Nd4O4Se3 (Amm2); r2SCAN+rVV10; bulk modulus 91 GPa
Pt4Rb3Tl3 (Cmmm); r2SCAN; bulk modulus 46 GPa
As2O6Sr (P-31m); r2SCAN; bulk modulus 125 GPa
Lu3IrAu2In3 (P-62m), no spin; r2SCAN; bulk modulus 107 GPa